Calculated properties

| crystal | system | functional | remark | ¹⁷O C_Q [MHz] |
|---|---|---|---|---|
| monoclinic HfO₂ | indium substitutional on hafnium complexed with a fluorine substitutional on oxygen (In(Hf)–F(O)), charge +1, spin 1/2, on the O site with 3 Hf at a mean 2.08 Å, about C1 symmetry, nucleus: O with 3 Hf at 2.04 to 2.19 Å, 2.77 Å from the atom with the most spin | DD-PBE0 on HSE06 geometries | the sign means little, as η is near 1 | -1.49 |